Computed values

cubic ScMgPdPt (F-43m, #216); DFT (r2SCAN); intensity reflection coefficient at 450 nm: 35 %; intensity reflection coefficient at 550 nm: 57 %; intensity reflection coefficient at 633 nm: 68 %; intensity reflection coefficient at 650 nm: 69 %